intermetallic BaPdSn3 in I4mm, no. 107 by r2SCAN meta-GGA → density 7.29 g/cm³, energy above competing phases -55 meV/atom, cohesive energy 3.86 eV/atom, states at Fermi level 0.35 per eV per atom